Simulation summary

Within HSE06, ScHf2Rh4Zn in R-3m is found to have a near-Fermi-level density of states (DOS, window half-width ≈ 0.2 eV) of 0.433 states/eV per atom. Within PBEsol, the (110) surface of CaZrIr2 in P4/mmm (4.5 Å film) is found to have a near-Fermi-level density of states (DOS, window half-width ≈ 0.2 eV) of 0.642 states/eV per atom. AgCu2Zn3 in P4/mmm was studied in r2SCAN, where its near-Fermi-level density of states (DOS, window half-width ≈ 0.2 eV) equals 0.237 states/eV per atom. Within r2SCAN, a (110)-oriented surface of Zr4TiIn5 in P4/mmm (film thickness 8.7 Å) is found to have a near-Fermi-level density of states (DOS, window half-width ≈ 0.2 eV) of 0.971 states/eV per atom. Within r²SCAN+rVV10, Pb2TaRuO6 in R-3 is found to have a near-Fermi-level density of states (DOS, window half-width ≈ 0.2 eV) of 0.333 states/eV per atom, a spin polarization P close to the Fermi level of -99.90 % and a max. atomic spin moment ms of 0.680 Bohr magnetons. A (110) film of PdCu4Zn5 (about 8 Å thick, with Al for the outermost Zn) was studied in PBEsol (remark: doubtful), where its near-Fermi-level density of states (DOS, window half-width ≈ 0.2 eV) equals 0.283 states/eV per atom. TaZn8 in I4/mmm was studied in HSE06, where its near-Fermi-level density of states (DOS, window half-width ≈ 0.2 eV) equals 0.337 states/eV per atom. Within r2SCAN, a (010)-oriented surface of La2NiAgZn in P21/m (film thickness 4.5 Å) is found to have a near-Fermi-level density of states (DOS, window half-width ≈ 0.2 eV) of 0.810 states/eV per atom. Within N12, the (100) surface of Hf2Rh2In in P4/mbm (11.3 Å film) (remark: doubtful) is found to have a near-Fermi-level density of states (DOS, window half-width ≈ 0.2 eV) of 0.542 states/eV per atom. A (11-20)-oriented surface of PdNi2InSb in P3m1 (film thickness 8.4 Å) was studied in PBEsol, where its near-Fermi-level density of states (DOS, window half-width ≈ 0.2 eV) equals 0.616 states/eV per atom. A (110)-oriented surface of Ti4WCo3 in P4/mmm (film thickness 8.5 Å) was studied in HSE06, where its near-Fermi-level density of states (DOS, window half-width ≈ 0.2 eV) equals 0.530 states/eV per atom. MgPt2Si2 in C2/m was studied in PBEsol, where its near-Fermi-level density of states (DOS, window half-width ≈ 0.2 eV) equals 0.275 states/eV per atom, its Hill-averaged shear modulus GH equals 57.46 GPa, its isotropic Young's modulus in the Voigt–Reuss–Hill (VRH) scheme equals 152.5 GPa, its ν (Hill average) equals 0.327, its longitudinal wave speed cL in a polycrystal equals 4.836 km/s and its speed of sound (shear waves, polycrystal) equals 2.452 km/s. Within HSE06, CuInSn in R-3m is found to have a near-Fermi-level density of states (DOS, window half-width ≈ 0.2 eV) of 0.322 states/eV per atom. A (110)-oriented surface of NbPdSi in Pnma (film thickness 9.7 Å) was studied in r²SCAN+rVV10, where its near-Fermi-level density of states (DOS, window half-width ≈ 0.2 eV) equals 0.610 states/eV per atom. MgNbCo2 in Fm-3m was studied in HISS, where its near-Fermi-level density of states (DOS, window half-width ≈ 0.2 eV) equals 0.427 states/eV per atom, its spin polarization P close to the Fermi level equals 5.67 % and its max. atomic spin moment ms equals 1.753 Bohr magnetons. A (001)-oriented surface of TaNi in P4/nmm (film thickness 11.5 Å) was studied in r²SCAN+rVV10, where its near-Fermi-level density of states (DOS, window half-width ≈ 0.2 eV) equals 0.765 states/eV per atom.